Calculated properties

| crystal | symmetry | system | theory | remark | result |
|---|---|---|---|---|---|
| bimolecular gas-phase exchange TiI4 + SiH(CH3)3 → TiHI3 + SiI(CH3)3 | - | - | CCSD(T)//ωB97X-D3(BJ) | not checked against measurements | enthalpy of reaction at 298 K 80.2 kJ mol⁻¹ |
| an adatom of C on free-standing monolayer 2H-MoS2 | - | - | r2SCAN+rVV10 | the same atoms are lower as another defect; such values missed their lab check | (+/2+) CTL above the VBM -0.31 eV; (+/2+) CTL below the CBM 2.08 eV; absolute (+2/+1) transition level (vacuum level = 0) -6.47 eV; (0/+) CTL above the VBM 0.58 eV; (0/+) CTL below the CBM 1.19 eV; absolute (+1/0) transition level (vacuum level = 0) -5.58 eV |
| elementary step CH3CH2CH* → CH3CH2C* + H* on the Ni-terminated (100) surface of δ-Ni2Si (axes b < a < c) | - | - | RPBE//rev-vdW-DF2 | - | activation energy (E_a) relative to the adsorbed reactant state 0.82 eV |
| amorphous Al2O3 surface with an OH density of 7.2 nm⁻² | - | reaction O-H* + AlMe2(OiPr) → O-AlMe2* + iPrOH (AlMe2(OiPr) = isopropoxodimethylaluminium) at a full inhibitor layer of (dimethylamino)trimethylsilane (bound by SiMe3(NMe2) + H* → SiC3H9* + C2H7N; 2.7 per nm²), at a gas pressure of 10 Pa, in a 1.11 nm² simulation cell | transition-state theory on ωB97M-V//r2SCAN+rVV10 | not checked against measurements; one patch of a glass that a learned potential made; the slab has a lower form; with estimated vibrations | Arrhenius-form activation energy for release of the gaseous product from the surface at 250 °C 0.94 eV; decadic logarithm of the rate constant for release of the gaseous product from the surface in s⁻¹ at 250 °C 9.0 |
| gaseous WO2I | - | name: iododioxotungsten | binary-encounter-Bethe (BEB) theory on Hartree-Fock orbitals with an ωB97M-V threshold | not checked against measurements; Hartree-Fock's electronic state may differ from DFT's | σ_max (total electron-impact ionization) 10.8 Å²; peak position of the electron-impact ionization cross section 76 eV |
| trigonal Al3Pt2 | P-3m1 | r2SCAN-optimized geometry | LAK + Boltzmann transport with a constant mean free path | the same calculation in r2SCAN missed its lab check | apparent carrier concentration from the magnitude of the mean Hall coefficient at 295 K 1.43 ×10²² cm⁻³; Hall mobility per nm of mean free path at 295 K 2.53 cm²/(V s) |
| reaction Ta((CH3)3CN)(N(CH3)2)(NH2)* → Ta((CH3)3CN)(NH2)* + N(CH3)2* on N-terminated ε-TaN(10-11) | - | - | optB88-vdW//rev-vdW-DF2 | the same calculation in rev-vdW-DF2 missed its lab check | activation energy (E_a) relative to the adsorbed reactant state 0.96 eV |
| pristine Mo(110) | - | reaction SiH3(NiPr2) → SiH2(NiPr2)* + H* (SiH3(NiPr2) = (diisopropylamino)silane) at a full inhibitor layer of aniline (bound by aniline → C6H6N* + ½ H2; 2.6 per nm²), less one molecule per cell,, lateral cell area: 1.54 nm² | optB88-vdW//r2SCAN+rVV10 | not checked against measurements; from a constrained structure, not a true saddle; the true top may be higher | saddle-point energy relative to the isolated reactants -2.92 eV; activation barrier relative to the adsorbed state 0.16 eV |
| gas-phase ligand exchange Ru(C2H5)Cp(CO)2 + AlH(CH3)2 → RuHCp(CO)2 + Al(C2H5)(CH3)2 | - | - | ωB97X-D3(BJ) | - | molar activation entropy from infinitely separated reactants along the singlet reaction path at 1 bar and 298 K -194.1 J/(mol K); zero-point energy correction to the activation enthalpy from separated reactants (singlet pathway) 2.3 kJ mol⁻¹ |
| gas-phase dissociative ionization e⁻ + ZrCl3(OEt) → ZrCl2(OEt) + Cl⁺ + 2 e⁻ | - | - | r2SCAN-D4//ωB97X-D3(BJ) | not checked against measurements | thermochemical threshold at 0 K 18.06 eV |
| aqueous cleavage of the Ge-Ge bond of Ge(GeH3)(OH)2-GeH3 (a cluster model of germanium) by F⁻ with NH4⁺ | - | explicit solvation by 3 extra waters, 1 molar etchant in preassociated form, associative channel | PBE0-D3(BJ)/SMD//B3LYP-D4 | this method missed its lab check; the change with temperature is unreliable; ωB97M-V's barriers for Ge and SiGe are far above those from measured etch rates | log10 of the pseudo-first-order Eyring rate constant per bond in s⁻¹ at 80 °C and 1 mol/L preassociated etchant -5.2 |
| aqueous cleavage of the Si-O bond of Si(OH)2-O in the ring Si(OH)2O(Si(OH)2O)2 (a cluster model of strained SiO2) by H3PO4 | - | associative pathway, 3 additional explicit waters, etchant concentration 1 mol/L | LC-ωPBE-D3(BJ)/SMD//B3LYP-D4 | this method missed its lab check | Gibbs free energy of the reactant complex relative to the separated reactants at 25 °C 4.0 kJ mol⁻¹; relative Gibbs energy of TS1 (Si-O bond forming and H transfer, 25 °C, separated reactants taken as zero) 70.7 kJ mol⁻¹; G_rel of the intermediate (adduct, 25 °C, separated reactants as reference) 47.5 kJ mol⁻¹; Gibbs free energy of TS2 (Si–O bond cleavage with 3 H transfers) relative to the separated reactants at 25 °C 69.5 kJ mol⁻¹; relative Gibbs energy of the post-reaction complex (25 °C, separated reactants as zero) 23.8 kJ mol⁻¹ |
| m-O2Zr | - | complex of a fluorine-on-oxygen substitution and a germanium-on-zirconium substitution, charge -1, on the O site with 3 Zr at 2.05 to 2.16 Å, atom: Zr with 6 O at 2.05 to 2.25 Å and 1 F at 2.21 Å, 2.2 Å from the defect | r2SCAN ΔSCF | such values missed their lab check, which had only other elements | Zr 3d core-level shift relative to the perfect crystal -0.12 eV; initial-state contribution to the Zr 3d core-level shift relative to the perfect crystal -0.08 eV; final-state relaxation contribution to the Zr 3d BE shift from the perfect-lattice value -0.04 eV |
| F2 adsorbed on α-quartz SiO2(0001) with 9.7 geminal silanols per nm² | - | coverage 0.70 per nm², intact | r2SCAN+rVV10 | at best metastable, as a reacted form is lower in r2SCAN+rVV10 | net QTAIM charge of the adsorbate -0.04 e; vacuum level shift ΔE_vac due to adsorption 0.01 eV |
| the 180° domain wall on (10-10) in wurtzite Zn0.833Ca0.167O | - | the zigzag inversion boundary IDB*, one random arrangement of 216 sites | HSE06 on r2SCAN+rVV10 geometries | not checked against measurements | E_DW 117 mJ/m² |
| N on O's site in amorphous InGaZnO4 (cooled at 3 K/ps) | - | at an O site originally bonded to Zn at 1.99 Å, In at 2.03 Å, In at 2.05 Å | HSE06 (relaxed in HSE06) | a learned potential made the glass; not checked against measurements, and a related check on crystals missed; one site in one model | U_eff 0.28 eV |
| gaseous SnOI | - | name: iodooxotin | B2GP-PLYP-D3(BJ)//ωB97X-D3(BJ) | not checked against measurements; probably a little low, as the bonds to iodine come out too short | vertical electron affinity 3.06 eV; anion vertical electron detachment energy (VEDE) 3.81 eV |
| fluorine-doped R3m InGaZnO4 with a dopant concentration of 1.4×10²¹ cm⁻³ (2.78% of the oxygen sites) | - | crystal with Ga and Zn in separate layers, periodic array of neutral dopants, site beside 1 Ga and 3 Zn, at the undoped r2SCAN lattice, site symmetry m, no spin-orbit coupling | DFT-r2SCAN | the same calculation in HSE06 missed its lab check; another form is close in energy, and other methods may prefer it | theoretical band gap change of the undoped host at the same electron concentration in a jellium background -0.002 eV; absorption-edge blueshift for the pristine host with as many added electrons and a uniform compensating background 1.355 eV; optical mass of the pristine host at the same free-electron density with compensating jellium 0.465 mₑ; bare plasma frequency ω_p of the dopant-free host with equally many electrons in jellium 2.01 eV |
| reaction Ni(dmap)2* + O* → Ni(CH3N(CH3)CH2C(CH3)O)(dmap)* + OH* on Ni(111) | - | dmap: 1-dimethylamino-2-propoxide | r2SCAN+rVV10//rev-vdW-DF2 | this method puts whole depositions too far uphill | surface reaction energy ΔE, each adsorbate in its own cell -0.10 eV |
| interstitial Pb atom in fluorinated silicate glass (SiOF) containing 7% F | - | q = +2, ensemble mean over amorphous models, lowest-energy site in each | DFT-r2SCAN | this method missed its lab check; the glass is a bond-switching model | nearest-neighbor distance of Pb 2.48 Å |
| β-N4Si3 | - | complex of a nitrogen vacancy defect and interstitial hydrogen, charge -3, spin 1/2, on the N site with 3 Si at a mean 1.74 Å, about Cs symmetry, nucleus: Si with 4 N at 1.71 to 1.75 Å, 5.01 Å from the atom with the most spin, mean of 2 alike | DD-PBE0 on HSE06 geometries | - | Voronoi atomic spin population ρ 0.015 electrons |
| Se-for-In substitution in a freestanding monolayer of InSe | - | - | DFT-HSE06 | such values missed their lab check | (2−/−) CTL above the VBM 2.80 eV; (2−/−) CTL below the CBM -0.53 eV; absolute (-1/-2) transition level (vacuum level = 0) -3.63 eV |
| single Mo adatom on Ta(110) with W in a quarter of its top layer | - | - | transition-state theory on r2SCAN+rVV10 | not checked against measurements; the added element's arrangement is assumed | rate constant k_hop(25 °C) per path, easiest direction 8.1e-09 s⁻¹; rate constant k_hop(100 °C) per path, easiest direction 0.00011 s⁻¹; rate constant k_hop(250 °C) per path, easiest direction 5.9 s⁻¹; rate constant k_hop(400 °C) per path, easiest direction 2400 s⁻¹ |
| wurtzite BeO | - | zirconium-on-beryllium substitution, Δμ_i = 0 for all elements, relative to the elemental phases | DFT-HSE06 | a hybrid suits this metal reservoir poorly; not checked against measurements | formation energy ΔE_f with the Fermi level at the center of the bandgap 5.33 eV; thermodynamically stable charge state at E_F = E_VBM + E_g/2 2 e; energy of formation for net charge +2 with the electron chemical potential at the VBM -4.24 eV; energy of formation for net charge +1 with the electron chemical potential at the VBM 0.76 eV; energy of formation for net charge 0 with the electron chemical potential at the VBM 7.08 eV; energy of formation for net charge -1 with the electron chemical potential at the VBM 15.21 eV |